Calculated properties

compound, symmetry, system, method, result
In3Mg3NiRh2, "P-62m, no. 189", -, HSE06, calculated band gap Eg 0.00 eV
CS5Y5, "C2/m, no. 12", "(010) surface plane, film thickness 8.1 Å", HSE06, calculated band gap Eg 0.00 eV
Ba2AgPd3Zn4, C222, -, SevenNet-0 (machine-learned potential), highest Gamma-point phonon wavenumber of the calculated cell 172.0 cm^-1
CoIr3Ti4, "Cmmm, no. 65", -, r²SCAN, N(E) within ~0.4 eV of EF 0.827 states/eV per atom; spin polarisation near the Fermi level 9.93 %; max. atomic spin moment ms 1.743 μ_B; mixing energy relative to TiIr and TiCo in the P4/mmm structure -25.76 meV atom⁻¹